Computed values

We ran r2SCAN+rVV10//rev-vdW-DF2 on CH₃CHI on the (111) surface of iridium precovered with 7.8 CO species per nm² (cell cross-section 1.03 nm^2) (remark: the same calculation in rev-vdW-DF2 missed its lab check on clean surfaces; the layer rearranges into a higher form than its reference, and a lower one may exist; an adsorbed state may be short-lived) and found that its E_form (ref. CH₄(g), HI(g), H₂(g)) is 1.07 eV. We ran HISS on interstitial Si near the interface of HfO2/SiO2 on Si(001) (1.3 Å into the amorphous HfO2 from interface 2, the first interface of SiO2 with HfO2, bonded to 1 Hf + 3 O at charge +2, bonded to 3 O + 1 Si at charge 0, Fermi level at the VBM of Si, against Si) (remark: one site in one model; includes a wider rearrangement of the stack; its depth differs with its charge; not checked against measurements) and found that its defect formation energy in charge state +2 is 0.14 eV and its defect formation energy in charge state +1 is 1.34 eV. We ran r2SCAN on V_O near the interface of orthorhombic HfO₂ with its (100) face on amorphous SiO₂ (1.9 Å into the amorphous SiO2 from interface 1, at a site bonded to 2 Si, Fermi level at the VBM of orthorhombic HfO2, against O2 molecules) (remark: one site in one model; not checked against measurements) and found that its defect formation energy in charge state +1 is 5.14 eV and its defect formation energy in charge state 0 is 4.96 eV. We ran rev-vdW-DF2 on NiCl on the Al/Ni-terminated (110) surface of NiAl at an initial C₂H₅ coverage of 5.3 nm⁻² (cell cross-section 0.94 nm^2) (remark: this method missed its lab check on clean surfaces; an adsorbed state may be short-lived; the layer has a lower arrangement that the search missed) and found that its E_form (ref. Ni(s), HCl(g), H₂(g)) is -0.90 eV and its change in adsorbate binding energy from the clean surface (positive = weakened, negative = strengthened) is -0.42 eV. We ran HISS on chlorine incorporated in place of oxygen in an amorphous oxide of In, Ga and Zn in the atomic ratio 1:1:4 (O site, d(O–Zn) = 1.91, 1.92 Å and d(O–In) = 2.08 Å in the pristine structure, E_F = E_CBM, chemical potentials from ½Cl₂ and ½O₂) (remark: a learned potential made the glass; not checked against measurements; one site in one model; includes a lasting rearrangement of the glass) and found that its formation energy in charge state +1 is 0.78 eV. When CHCHN adsorbed on Ni/Si-terminated NiSi(010) (axes b < a < c) is calculated with optB88-vdW//rev-vdW-DF2 (remark: the same calculation in rev-vdW-DF2 missed its lab check), the E_form (ref. CH₄(g), NH₃(g), H₂(g)) is 2.01 eV. We ran rev-vdW-DF2 on WO on Si-terminated tetragonal WSi₂(112) with 16.9 preadsorbed Si atoms/nm² (cell cross-section 1.24 nm^2) (remark: this method missed its lab check on clean surfaces; the surface itself rearranges; the layer rearranges into a lower form than its reference) and found that its E_form (ref. W(s), H₂O(g), H₂(g)) is -0.07 eV and its change in adsorbate binding energy from the clean surface (positive = weakened, negative = strengthened) is 0.34 eV. We ran r2SCAN on Cl on O's site in amorphous Ga-Zn oxide (Ga:Zn = 5:1) (mean over sites, Fermi level at the conduction band minimum, against ½Cl2 and ½O2) (remark: a learned potential made the glass; not checked against measurements) and found that its formation energy in charge state +1 is 2.84 eV and its formation energy in charge state -1 is 3.28 eV.